Computed values

Ga3NAsSb [Imm2], (010) surface, 5.9 Å film by LDA -> electron work function 4.6 eV